At the r2SCAN meta-GGA level, OsO(PO4) [#15] shows a D_calc of 5.80 g cm⁻³, an energy above the lowest-energy combination of other phases of -37 meV per atom and a cohesion energy of 5.37 eV per atom.

At the DFT (PBE) level, Ag3BaTa3O10 [#42] shows a cell volume per atom of 14.4 Å³ per atom.